Calculated properties

Task: estimate the HSE06 ΔSCF on r²SCAN geometries result for the metal atom (of those within 4 Å) whose 1s level changes most at an O vacancy (charge +2) in amorphous Ga-Zn-O with Ga:Zn = 1:2 (remark: not checked against measurements; a learned potential made the glass; some sites include a lasting rearrangement of the glass).
Answer: scatter (1σ) of the core-level Zn 2p binding-energy shift (over 6 sites where that is Zn) 0.30 eV

Q: What does rev-vdW-DF2//r²SCAN+rVV10 give for HBr/Si(100) at a coverage of 1.7 HBr per nm², starting from the clean p(2×2) buckled-dimer surface (1.18 nm² surface cell) (remark: r2SCAN+rVV10 missed its lab check on level shifts)?
A: The shift of the vacuum level from the unmodified surface (against the potential deep in the slab) is 0.14 eV.

Task: estimate the PBEsol on rescaled r²SCAN geometries (VASP) result for oxygen occupying the carbon site at a fault with the (4,1) stacking sequence on the (0001) plane of hexagonal SiC [P6_3mc, no. 186] (polytype: 4H, Zhdanov order: towards the Si face, charge: 0, reference: same defect at the cubic site in bulk) (remark: not checked against measurements; a lower structure may be missing).
Answer: site energy (0.3 Å from the fault's middle towards the anion face, in cubic stacking) -0.490 eV and site energy (2.2 Å from the fault's middle towards the cation face, in cubic stacking) -0.302 eV

Task: estimate the RPBE//r²SCAN+rVV10 result for the reaction Si3H8(g) → SiH(SiH3)2* + H* (dissociative adsorption) at the two atoms of one dimer (bare Ge and bare Ge) on clean Ge(001)-(2×1) (2.56 nm² surface cell) (remark: r2SCAN+rVV10 missed its lab check on barriers).
Answer: activation barrier (from the adsorbed state) 0.27 eV, transition-state energy (relative to the separated reactants) 0.75 eV, reverse barrier 1.44 eV and overall barrier (largest rise from any state to a later one) 0.75 eV

Q: What does dielectric-dependent range-separated hybrid r²SCAN give for free-standing monolayer arsenene (buckled honeycomb)?
A: The calculated band gap is 3.08 eV.

Task: estimate the r2SCAN result for a free-standing (111) slab, 0.78 nm thick, of cubic RuAl [Pm-3m, no. 221] (thickness 9 atomic layers, two Al-terminated surfaces, plus an ordered top-side F adlayer, areal density 6.5 at./nm²).
Answer: height of F above the film's highest atom 1.26 Å and shortest distance from adsorbed F to Al 1.71 Å

Q: What does r²SCAN+rVV10 give for rutile TiO2 with 2 La for Ti and 1 O vacancy in 8 formula units (lowest arrangement found, (110) film at -2% biaxial strain, space group P1, the ideal rutile cell's axes a ≤ b) (remark: not checked against measurements; the rutile cell is probably only metastable; the rutile cell is partly reconstructed; for one orientation of the dopants; undoped rutile TiO2 comes out much too soft; includes local shifts around the defects)?
A: The mean polar displacement of Ti along a is 0.035 Å, the mean polar displacement of Ti along b is 0.023 Å, the mean polar displacement of Ti along c is 0.034 Å and the ionic polarization from formal charges is 6.3 μC/cm².

Q: What does HSE06-D3//r²SCAN+rVV10 give for C2H4 adsorbed on fluorinated wurtzite ZnO(10-10), with 11.9 F per nm² (coverage 0.75 per nm², intact) (remark: not checked against measurements; the surface is metastable, as it has a lower form; a bond of the surface opens)?
A: The adsorption energy (negative if bound) is -0.63 eV.

Task: estimate the PBEsol result for rutile-phase TiO2 containing 1 Al and 1 Ta in place of Ti atoms per 8 formula units (lowest-energy arrangement considered, 0% biaxial epitaxial strain, (001) film, space group Cm, No. 8, ideal rutile axes ordered a ≤ b) (remark: not checked against measurements).
Answer: lattice constant a 4.592 Å, lattice constant b 4.592 Å, lattice constant c 2.949 Å, volume per formula unit 31.10 Å³ and largest deviation of a cell angle from 90° 0.2 degrees

Q: What does r2SCAN give for an O atom (bonded to 3 In and 1 Ga; 2.63 Å from the defect) at an O vacancy holding one H (charge -1; as H on metal; the missing O was bonded to 2 In and 2 Ga; nearest metals In at 2.0 Å, In at 2.3 Å, Ga at 2.3 Å, Ga at 2.3 Å and In at 2.9 Å) in amorphous phase of In-Ga-Zn-O with 3:2:1 cation stoichiometry (remark: such values missed their lab check; a learned potential made the glass; it may ionize in a larger cell; metals trap two of the electrons, and in HSE06 such forms are almost never as stable as charge +1)?
A: The quadrupole coupling C_Q of ¹⁷O is 2.15 MHz and the field-gradient asymmetry η is 0.66.

Q: What does r²SCAN+rVV10 give for a surface Ti atom (bonded to 7 Si, and to O of the adsorbate; level with the adsorbate-free surface's top heavy atom) beside reacted O3 (split into 3 × O (on Si and Ti)) on bare C54-TiSi2(001) (coverage 0.64 per nm²) (remark: the thin slab distorts; the surface is metastable, as it has a lower form; other products may be lower)?
A: The shortest bond length Ti-Si is 2.57 Å, the longest bond length Ti-Si is 2.87 Å and the bond length Ti-O (to the adsorbate) is 1.91 Å.

Q: What does PBE0-D3(BJ) on r²SCAN+rVV10 geometries give for one NH3 molecule in glassy SiO2 (diffusion bottleneck of a single cell, in an Si9O9 ring, centered 2.17 Å from the closest atom of the guest-free glass, closest contact d(H–O) = 2.05 Å) (remark: not checked against measurements; a learned potential made the glass)?
A: The barrier to permeation (highest point of the easiest path through the glass, relative to the free gas) is 0.28 eV and the barrier to diffusion (highest point of the easiest path through the glass, relative to the lowest site) is 0.78 eV.

Q: What does HSE06 give for the O–O complex (O_i–O_i) in monoclinic HfO2 (charge +1, spin 1/2, about C1 symmetry, nucleus: O with 1 O at 1.37 Å and 3 Hf at 2.21 to 2.82 Å, part of the defect and with the most spin)?
A: The isotropic ¹⁷O hyperfine coupling a is -46.9 MHz, the axial ¹⁷O hyperfine coupling b (A∥ = a + 2b) is -106 MHz, the net spin on the atom (in its Voronoi cell) is 0.570 electrons, the net s spin on the atom (in its PAW sphere) is 0.009 electrons and the net p spin on the atom (in its PAW sphere) is 0.520 electrons.

Q: What does r2SCAN give for Sb on Si's site in Si2N2O [Cmc21] (charge -1)?
A: The Bader charge of N (one atom 2.1 Å from the defect's centre, the lower in value of 2 sorts there) is -2.17 e, the Bader charge of N (one atom 2.1 Å from the defect's centre, the higher in value of 2 sorts there) is -2.11 e, the Bader charge of O (one atom 2.1 Å from the defect's centre) is -1.51 e, the Bader charge of N (one atom 2.2 Å from the defect's centre) is -2.12 e, the Bader charge of Si (mean over 3 atoms 3.0 Å from the defect's centre) is 3.11 e and the Bader charge of N (one atom 3.0 Å from the defect's centre) is -2.30 e.

Task: estimate the transition-state theory on optB88-vdW//r²SCAN+rVV10 result for HfCl4 adsorbed on a full inhibitor layer of acetylacetone (enol) (bound by Hacac → C5H7O2* + ½ H2; 2.7 per nm²) on bare Co(0001) surface (surface cell area 1.47 nm², p = 10 Pa) (remark: not checked against measurements; with estimated vibrations).
Answer: log10 of the equilibrium fractional coverage by the intact molecule, ignoring reactions (250 °C) -8.6

Q: What does r²SCAN+rVV10//rev-vdW-DF2 give for BF_ads on molybdenum (110) (remark: the same calculation in rev-vdW-DF2 missed its lab check)?
A: The formation energy (against BH3(g), HF(g) and H2(g)) is -2.74 eV.